[DFT-PBEsol] MoReS4, sheet, -3% biaxial strain in its plane: near-Fermi-level density of states (DOS, window half-width ≈ 0.2 eV) = 0.438 states/eV per atom, elastic strain energy = 21.04 meV/atom, mean normal membrane stress (tension positive) = -4.409 N/m
[DFT-r2SCAN] CaCu5-type Ni5Th: near-Fermi-level density of states (DOS, window half-width ≈ 0.2 eV) = 0.774 states/eV per atom, spin polarization near E_F = -51.39 %, largest local magnetic moment (spin contribution) = 0.404 μ_B
[DFT-PBE] BaBi2 [P6/mmm] (remark: doubtful): near-Fermi-level density of states (DOS, window half-width ≈ 0.2 eV) = 0.689 states/eV per atom, average electron speed at the Fermi level = 5.368 10⁵ m/s
[r2SCAN+D3(BJ)-ATM] BiCuH4 [Cmmm], under 1 GPa: near-Fermi-level density of states (DOS, window half-width ≈ 0.2 eV) = 0.179 states/eV per atom